| compound | space group | functional | remark | result |
|---|---|---|---|---|
| MgCu2(100)/Cu3TaSe4(100) stack | - | r2SCAN+rVV10 | this method failed a lab check: work of separation | interfacial work of separation 1.16 J/m² |
| YSb(100)/Y3Al5O12(100) stack | - | r2SCAN+rVV10 | this method failed a lab check: work of separation | interfacial work of separation 1.08 J/m² |
| Al0.5Ga0.5Sb/GaSb interface, pseudomorphic on GaSb(110) | - | HSE06 + SOC | - | conduction band offset Ec(second layer) − Ec(first layer) -0.352 eV; valence band offset Ev(first layer) − Ev(second layer) -0.207 eV; theoretical energy gap of the first layer 1.15 eV; theoretical energy gap of the second layer 0.593 eV |
| Nb6FeAl | Pm-3 | r2SCAN+rVV10 | - | volume 17 Å³/atom |
| Pt2Te3(0001)/Cs2ZrCl6(110) interface, fit 2 | - | r2SCAN+rVV10 with HSE06 band edges | this method failed a lab check: a barrier's change between two metals on one substrate | n-type Schottky barrier height 1.31 eV; p-type Schottky barrier height 3.61 eV |
| TiSi2(010) [Cmcm]/Ru(0001) stack, fit 4 | - | r2SCAN+rVV10 | - | interfacial work of separation 4.88 J/m²; shortest film–substrate distance 2.32 Å; contact potential difference Φ(film) − Φ(substrate) 0.108 eV |
| P4/nmm LiOH(001) on Pca21 ZrO2(100) | - | r2SCAN+rVV10 | - | interfacial work of separation 0.983 J/m²; shortest film–substrate distance 1.63 Å; dipole-induced potential shift at the interface -2.61 eV |
| 2L-CrAgP2S6 | - | r2SCAN+rVV10 | this method failed a lab check: work of separation | work of adhesion 0.250 J/m² |
| Fm-3m Au(111) on Pbam Ca2SnO4(010) | - | r2SCAN+rVV10 with HSE06 band edges | this method failed a lab check: a barrier's change between two metals on one substrate | n-type Schottky barrier height 1.43 eV; p-type Schottky barrier height 3.04 eV |
| β-Al0.25In0.5Ga1.25O3/β-Al0.75In0.5Ga0.75O3 interface, pseudomorphic on β-In0.5Ga1.5O3(001) | - | a dielectric-dependent hybrid + SOC | - | conduction band offset Ec(second layer) − Ec(first layer) 0.186 eV; theoretical energy gap of the first layer 4.47 eV; theoretical energy gap of the second layer 4.78 eV |
| P4/mmm FeNi(100) on P21/m Zn3Mo2O9(001) | - | r2SCAN+rVV10 with HSE06 band edges | this method failed a lab check: a barrier's change between two metals on one substrate | n-type Schottky barrier height 1.44 eV; p-type Schottky barrier height 2.96 eV |
| LiZnP(110)/CuGaS2(101) stack | - | r2SCAN+rVV10 | - | interfacial work of separation 0.969 J/m²; shortest film–substrate distance 2.23 Å; dipole-induced potential shift at the interface -0.968 eV |
| film of In4Sn3O12(001) on NaMgAs(001) | - | r2SCAN+rVV10 with HSE06 band edges | - | valence band offset Ev(film) − Ev(substrate) -3.10 eV; conduction band offset Ec(film) − Ec(substrate) -2.08 eV |
| P42/mnm SnO2(100) on C2/m Na5NpO6(010) | - | r2SCAN+rVV10 | - | interfacial work of separation 1.40 J/m²; shortest film–substrate distance 2.22 Å; dipole-induced potential shift at the interface 4.48 eV |
| YCuAl | P-62m | r²SCAN | - | modulus of rigidity (G) 45 GPa; modulus of elasticity 116 GPa |
| rutile-type SiO2(100) covered by Ir(001) | - | r2SCAN+rVV10 | this method failed a lab check: a work of adhesion's change between two substrates | interfacial work of separation 0.400 J/m²; metal–substrate work of adhesion Wa (not exceeding 2σ_metal) 0.399 J/m²; contact angle 153 degrees |